formula  space group  functional  computed VBM–CBM gap [eV]
VMo2AlN4  P3m1  DFT-HSE06  0.00